{"formula": "wurtzite GeC", "sg": "P63mc", "case": "(10-10) surface, 11.3 Å film, hydrogen-capped", "xc": "HSE06@PBE", "calculated min. direct gap [eV]": 3.473}
{"formula": "ordered Zr0.75Ti0.25Ga0.25Al0.75", "sg": "#6", "xc": "AM05", "DOS near E_F (about ±0.4 eV) [states/eV per atom]": 0.757}
{"formula": "InGaN2", "sg": "Cm", "case": "(010) surface, 5.0 Å film", "xc": "DFT-PBEsol", "avg. NN distance r_NN [Å]": 1.946, "geometric slab thickness excluding atomic radii [Å]": 3.621, "minimum atomic pair distance r_min [Å]": 1.854}
{"formula": "In5AlN6", "sg": "#146", "case": "Se substitutional on N (Se_N) (site 3 of 4), substituted fraction x = 1/12", "xc": "DFT-PBE", "unit-cell edge length a [Å]": 6.163, "c lattice constant [Å]": 17.56, "⟨d_NN⟩ (dopant site, 4-fold coordination) [Å]": 2.588, "ΔV_atom/V_atom [%]": 6.840}
{"formula": "Ba4In2S5Te2", "sg": "#127", "case": "neutral S-on-Te antisite (S_Te), 26-atom simulation cell", "xc": "DFT-HSE06", "calculated largest energy gap near the Fermi level [eV]": 3.027, "calculated gap between the highest occupied and lowest unoccupied levels [eV]": 3.027}
{"formula": "CaIn", "sg": "I4/mmm", "case": "(100) surface, 3.6 Å film", "xc": "DFT-PBEsol", "avg. NN distance r_NN [Å]": 3.054, "geometric slab thickness excluding atomic radii [Å]": 3.161, "minimum atomic pair distance r_min [Å]": 2.855}
{"formula": "ordered Ga0.75Al0.25P0.25As0.75", "sg": "#38", "case": "neutral Al-site vacancy (V_Al), 32-atom simulation cell", "xc": "DFT-PBE", "average outward breathing displacement of the defect's nearest neighbours [Å]": -0.243, "maximum host-atom displacement Δr_max [Å]": 0.276}
{"formula": "TaWMo2P4", "sg": "#38", "case": "S substitutional on P (S_P) (next to 3 Mo, 1 Ta and 2 W), dopant: S, 25%", "xc": "PBEsol+SOC", "DOS near E_F (about ±0.4 eV) [states/eV per atom]": 0.482}